ScInS2 in R-3m, Zn substituting for In, 1 in 7
functional: PBEsol
remark: doubtful: the cell's symmetry or starting geometry may have kept it from a lower structure
energy of substitution: 1.13 eV

orthorhombic O4Pb3 in Pbam, In_Pb center (site 1 of 2), 1 in 12
functional: HSE06
remark: doubtful: it includes the strain energy of another functional's geometry
energy of substitution: -0.44 eV

monoclinic Mg5Pd6Sn in P2/m, Zn_Pd center (next to 7 Mg, 6 Pd and 1 Sn), 1 in 12
functional: r²SCAN+D3(BJ)+SOC
remark: doubtful: it includes the strain energy of another functional's geometry
energy of substitution: 1.20 eV

Sc3Rh2In3 in P-62m, Zn substituting for In, 1 in 9
functional: rev-vdW-DF2
remark: doubtful: it includes the strain energy of another functional's geometry
energy of substitution: 0.28 eV

tetragonal Al2IrNi2RhTi2 in P-4m2, Hf_Ti center, 1 in 8
functional: r²SCAN
energy of substitution: 0.09 eV

Co2AlSi2 in P-3m1, In substituting for Al, 1 in 9
functional: GAM
energy of substitution: 2.13 eV

WFePd6 in P4/mmm, Ni substituting for Fe, 1 in 4
functional: r²SCAN
energy of substitution: 0.05 eV

La2Cu4Ge3As in P4mm, Bi substituting for Ge (site 1 of 3), 1 in 9
functional: PBEsol
energy of substitution: 1.07 eV